{"compound": "monoclinic magnesium cadmium zinc oxide (Mg2CdZnO4)", "space_group": "Pm", "method": "PBEsol+D3", "hole mass (harmonic mean over directions) [m_e]": 0.998}
{"compound": "monoclinic strontium tungsten oxide (SrWO4)", "space_group": "P2/c", "system": "+3% strain applied along the [001] axis", "method": "mBEEF", "hole mass (harmonic mean over directions) [m_e]": 2.118}
{"compound": "rhombohedral lithium niobium oxide (Li7NbO6)", "space_group": "R3", "system": "+2% biaxial strain parallel to (11-20), zero out-of-plane strain", "method": "DFT-r2SCAN", "hole mass (harmonic mean over directions) [m_e]": 1.323, "energy relative to the unstrained cell [meV/atom]": 4.428, "mean in-plane stress, positive in tension [GPa]": 4.761}
{"compound": "Ga2AlSb2P", "space_group": "Imm2", "method": "r²SCAN+D4", "hole mass (harmonic mean over directions) [m_e]": 0.164}
{"compound": "tetragonal RaAgSF", "space_group": "P4/nmm", "method": "TASK", "hole mass (harmonic mean over directions) [m_e]": 1.026}
{"compound": "rhombohedral thallium copper bismuth chloride (TlCu2BiCl6)", "space_group": "R-3", "method": "DFT-r2SCAN", "remark": "doubtful", "hole mass (harmonic mean over directions) [m_e]": 3.716}
{"compound": "KO", "space_group": "Cmce", "system": "-0.75% uniaxial strain along [100]", "method": "DFT-r2SCAN", "remark": "doubtful", "hole mass (harmonic mean over directions) [m_e]": 4.020}
{"compound": "triclinic C4H5N3O5", "space_group": "P-1", "method": "rVV10", "remark": "doubtful", "hole mass (harmonic mean over directions) [m_e]": 3.525}
{"compound": "rhombohedral lanthanum iridium hydride (LaIrH6)", "space_group": "R-3m", "method": "TM", "hole mass (harmonic mean over directions) [m_e]": 0.473}
{"compound": "Rb4ZrTiP4", "space_group": "I222", "method": "DFT-r2SCAN", "hole mass (harmonic mean over directions) [m_e]": 0.452, "shear modulus (Hill average) [GPa]": 8.89, "Young's modulus (Hill average) [GPa]": 23.75, "Poisson's ratio (Hill average)": 0.336, "longitudinal speed of sound in a polycrystal [km/s]": 3.459}
{"compound": "rhombohedral gold gallium selenide (AuGaSe2)", "space_group": "R-3m", "method": "DFT-HSE06", "remark": "doubtful", "hole mass (harmonic mean over directions) [m_e]": 0.445}
{"compound": "trigonal Se", "space_group": "P3121", "system": "+3% strain applied along the [11-20] axis", "method": "rev-vdW-DF2", "hole mass (harmonic mean over directions) [m_e]": 0.278, "energy relative to the unstrained cell [meV/atom]": 1.129, "uniaxial stress, positive in tension [GPa]": 0.503, "experiment": "unstrained Se (trigonal, P3121): hole mass 1.4 m_e (density-of-states)"}
{"compound": "ramsdellite TiO2", "space_group": "Pnma", "system": "+3% uniaxial strain along [010], other dimensions held", "method": "DFT-PBEsol", "hole mass (harmonic mean over directions) [m_e]": 1.579, "energy relative to the unstrained cell [meV/atom]": 10.52, "uniaxial stress, positive in tension [GPa]": 9.585, "experiment": "unstrained TiO2 (anatase, I41/amd): hole mass 0.8 m_e (298 K)"}
{"compound": "rhombohedral MgCN2", "space_group": "R-3m", "system": "-0.5% isotropic strain within the (11-20) plane", "method": "DFT-PBEsol", "hole mass (harmonic mean over directions) [m_e]": 1.163, "energy relative to the unstrained cell [meV/atom]": 0.562, "mean in-plane stress, positive in tension [GPa]": -1.477}
{"compound": "AgAlSe2", "space_group": "P3m1", "method": "SCAN", "hole mass (harmonic mean over directions) [m_e]": 0.527}
{"compound": "orthorhombic Sr2Si", "space_group": "Pnma", "method": "DFT-PBEsol", "remark": "doubtful: the gap is so narrow that the bands may be inverted", "hole mass (harmonic mean over directions) [m_e]": 0.178}
{"compound": "LiGaC4N4", "space_group": "P-43m", "method": "DFT-PBEsol", "remark": "doubtful", "hole mass (harmonic mean over directions) [m_e]": 3.247}
{"compound": "cubic barium tungsten oxide (Ba3WO6)", "space_group": "Fm-3m", "method": "DFT-HSE06", "remark": "doubtful", "hole mass (harmonic mean over directions) [m_e]": 2.463}
{"compound": "rhombohedral beryllium cadmium selenide (BeCd6Se7)", "space_group": "R3", "method": "GLLB-SC", "hole mass (harmonic mean over directions) [m_e]": 0.286}
{"compound": "tetragonal CsMg4SbAs2", "space_group": "P4/mmm", "system": "+2% biaxial strain parallel to (100), zero out-of-plane strain", "method": "DFT-HSE06", "remark": "doubtful: two programs disagree under PBEsol", "hole mass (harmonic mean over directions) [m_e]": 0.407}
{"compound": "SrBa2As2", "space_group": "P-3m1", "method": "DFT-PBEsol", "remark": "doubtful: the gap is so narrow that the bands may be inverted", "hole mass (harmonic mean over directions) [m_e]": 0.275}
{"compound": "RuP4", "space_group": "C2221", "system": "on the lattice of FeP4", "method": "TASK", "hole mass (harmonic mean over directions) [m_e]": 0.291}
{"compound": "tetragonal Rb2TeCl4Br2", "space_group": "I4/mmm", "system": "constrained to the Cs2TeCl4Br2 lattice", "method": "WC", "hole mass (harmonic mean over directions) [m_e]": 1.740}
{"compound": "PbB2HfO6", "space_group": "R-3", "method": "DFT-r2SCAN", "hole mass (harmonic mean over directions) [m_e]": 1.818, "shear modulus (Hill average) [GPa]": 50.53, "Young's modulus (Hill average) [GPa]": 132.7, "elastic constant C11 [GPa]": 268.5, "elastic constant C12 [GPa]": 90.72}
{"compound": "1T-SnSe2", "space_group": "P-3m1", "system": "+1.5% isotropic strain within the (10-10) plane", "method": "r²SCAN+rVV10", "hole mass (harmonic mean over directions) [m_e]": 1.227, "energy relative to the unstrained cell [meV/atom]": 2.381, "mean in-plane stress, positive in tension [GPa]": 1.013}
{"compound": "sodium chloride (NaCl)", "system": "+0.75% isotropic strain within the (110) plane", "method": "DFT-r2SCAN", "hole mass (harmonic mean over directions) [m_e]": 1.372, "energy relative to the unstrained cell [meV/atom]": 0.083, "mean in-plane stress, positive in tension [GPa]": 0.273}
{"compound": "monoclinic potassium gallium arsenide (K2Ga2As3)", "space_group": "P21/c", "system": "+2.25% strain applied along the [100] axis", "method": "GAM", "hole mass (harmonic mean over directions) [m_e]": 0.389}
{"compound": "hexagonal cadmium sulfide (CdS)", "space_group": "P63mc", "method": "DFT-PBEsol", "hole mass (harmonic mean over directions) [m_e]": 0.320, "experiment": "CdS (wurtzite, zincblende): hole mass 0.8 m_e (300 K)"}
{"compound": "orthorhombic InAl3P3Sb", "space_group": "Pmm2", "system": "+1% strain applied along the [001] axis", "method": "DFT (LDA)", "remark": "doubtful", "hole mass (harmonic mean over directions) [m_e]": 0.238}
{"compound": "monoclinic magnesium zirconium tin nitride (Mg2ZrSnN4)", "space_group": "P2/m", "method": "DFT-r2SCAN", "hole mass (harmonic mean over directions) [m_e]": 0.768}
{"compound": "tetragonal CdZnGeSe4", "space_group": "I-4", "system": "-1.5% isotropic strain within the (001) plane", "method": "TASK", "remark": "doubtful", "hole mass (harmonic mean over directions) [m_e]": 0.835}
{"compound": "tetragonal CS2", "space_group": "P42/mnm", "method": "DFT-HSE06", "remark": "doubtful", "hole mass (harmonic mean over directions) [m_e]": 1.101}